First-principles data

crystal; space group; case; method; remark; D(E) averaged from about 0.2 eV below to about 0.2 eV above EF [states/eV per atom]
Lu4S; R-3m, rhombohedral; -; optB88-vdW; doubtful: the cell isn't fully relaxed; 1.135
La2Au; P-3m1, trigonal; lattice fixed to that of La2Ir; HSE06 hybrid DFT; -; 1.271